Simulation summary

## Cu<sub>3</sub>SiSe<sub>4</sub> in I-42m, tetragonal
r²SCAN results
resistivity times mean free path along worst axis: 24.7 ×10⁻¹⁶ Ω m²

## Ti<sub>6</sub>FePd in C2/m, monoclinic
r²SCAN results
resistivity times mean free path along worst axis: 20.8 ×10⁻¹⁶ Ω m²

## Pr5Ge3C in P63/mcm
r²SCAN results
resistivity times mean free path along worst axis: 86.6 ×10⁻¹⁶ Ω m²

## LaCoSi<sub>2</sub> in Cmcm, orthorhombic
r²SCAN results
resistivity times mean free path along worst axis: 48.9 ×10⁻¹⁶ Ω m²

## La<sub>8</sub>CoIr<sub>3</sub> in R-3m, rhombohedral
r²SCAN+rVV10 results
resistivity times mean free path along worst axis: 22.4 ×10⁻¹⁶ Ω m²
spin polarisation of current: -9 %

## Sr<sub>2</sub>Y<sub>2</sub>Sn<sub>2</sub>S in I4/mmm, tetragonal
r²SCAN results
resistivity times mean free path along worst axis: 124 ×10⁻¹⁶ Ω m²

## LaZrIn2 in Pmmm
r²SCAN results
resistivity times mean free path along worst axis: 31.0 ×10⁻¹⁶ Ω m²
spin polarisation of current: 15 %

## CuAg<sub>2</sub>Zn<sub>4</sub> in P1, triclinic
r²SCAN results
resistivity times mean free path along worst axis: 12.5 ×10⁻¹⁶ Ω m²

## Ca<sub>2</sub>ZnGa<sub>2</sub> in C2/m, monoclinic
r²SCAN results
resistivity times mean free path along worst axis: 22.8 ×10⁻¹⁶ Ω m²

## CaPtZnGa<sub>2</sub> in Imm2, orthorhombic
r²SCAN results
resistivity times mean free path along worst axis: 12.6 ×10⁻¹⁶ Ω m²

## La8IrAl2 in C2/m
r²SCAN results
resistivity times mean free path along worst axis: 31.2 ×10⁻¹⁶ Ω m²

## Ti<sub>5</sub>Mn<sub>2</sub>Ga in I4/mmm, tetragonal
r²SCAN results
resistivity times mean free path along worst axis: 27.8 ×10⁻¹⁶ Ω m²
spin polarisation of current: 9 %